InGe2Te3 (P-3m1, No. 164); DFT-PBEsol; calculated bandgap 0.00 eV
InGa2AlP4 (P3m1); PBE0; calculated bandgap 2.56 eV
InGaAsBi (P-4m2, No. 115), at the lattice parameters of InGaAsSb; hybrid DFT (HSE06); calculated bandgap 0.00 eV
ScAgSSe (Cm, No. 8), -3% (010) biaxial strain, out-of-plane dimension fixed; hybrid DFT (HSE06); calculated bandgap 1.42 eV
KAgCaSeS (P-1, No. 2); hybrid DFT (HSE06); calculated bandgap 3.37 eV
Ti2TaAl5 (Pmmm); HSE12s; calculated bandgap 0.00 eV
HfZrCl4 (Pm); HSE06+D3; calculated bandgap 1.44 eV
TiMoCN (Pmm2, No. 25); HISS; calculated bandgap 0.00 eV
MnFe2ZnN (P4/mmm, No. 123), +1% (110) biaxial strain; rMS-RPBEl; calculated bandgap 0.00 eV
Hf2SnSTe3Se2 (P1, No. 1); N12-SX; calculated bandgap 0.00 eV
Sr2Ta2O7 (Cmcm), +3.38% shear strain between [100] and [001]; evGW0@r²SCAN; calculated bandgap 4.99 eV; vs observed: unstrained Sr2Ta2O7 (Cmcm): band gap 4.5 eV
TaRu3 (Pm-3m, No. 221); DFT (LDA); calculated bandgap 0.00 eV
Ta2CN (P3m1, No. 156); DFT-PBEsol; calculated bandgap 0.00 eV
LuRu3B (Pm-3m, No. 221), at the lattice parameters of HfRu3B; HISS+SOC; calculated bandgap 0.00 eV
Al2Ga2N2AsSb (Pmm2, No. 25); HISS; calculated bandgap 0.00 eV
BaAl2SiSe6 (P1, No. 1), +1.2% (010) biaxial strain; hybrid DFT (HSE06); calculated bandgap 3.41 eV